First-principles data

crystal, symmetry, system, theory, remark, calculated VBM–CBM gap [eV]
SnCoMnTi, "F-43m, #216", +3% equibiaxial strain in (001), HSE06, doubtful, 0.8